DFT results

Q: What does HSE06 give for Sr on Hf's site next to interstitial Cu in monoclinic HfO2 in P21/c?
A: The net spin moment (charge +2) is 1 μB, the net spin moment (charge +1) is 0 μB, the net spin moment (charge 0) is 1 μB and the net spin moment (charge -1) is 0 μB.